Crystal; Space group; Functional; Wave-like tunneling fraction of the lattice thermal conductivity at 300 K from the Boltzmann transport equation with r2SCAN [%]; Ratio of κL in the most conductive direction to that in the least conductive at 300 K (Boltzmann transport, r²SCAN); κ_lat along the lowest-conductivity axis (T = 300 K, BTE, r²SCAN) [W/(m·K)]; r2SCAN BTE mode-averaged phonon linewidth normalized by frequency at 300 K [%]; Average lattice thermal conductivity at 300 K from the Boltzmann transport equation with r2SCAN [W/(m·K)]
BiGa2Se4; P4/nnc; Boltzmann equation in r²SCAN+rVV10; 4.45; 2.12; 2.23; 1.28; 3.07